Simulation summary

## tetragonal SrCuO2
DFT (LDA) results
lowest optical phonon at the zone centre (negative if imaginary): 154.9 cm⁻¹

## BaGeN (R-3m)
DFT (PBEsol) results
density of states within about 0.2 eV of the Fermi level: 1.009 states/eV per atom
Drude plasma energy (mean over directions): 2.340 eV
Drude plasma energy (in the basal plane): 2.360 eV
Drude plasma energy (along c): 2.300 eV
resistivity times mean free path, ρλ (mean over directions): 20.77 10⁻¹⁶ Ω m²
resistivity times mean free path, ρλ (in the basal plane): 22.21 10⁻¹⁶ Ω m²

## Ca2FeO3 (P-3m1, #164)
PBEsol+DMFT results
largest lasting moment of a d shell in the paramagnet: 3.874 μB
largest instantaneous moment of a d shell: 3.893 μB

## MgCd3SeTe3 (P3m1, #156), +1.5% uniaxial deformation along [11-20], cell otherwise fixed
DFT (PBEsol) results
remark: without LO-TO splitting
top optical phonon: 257 cm⁻¹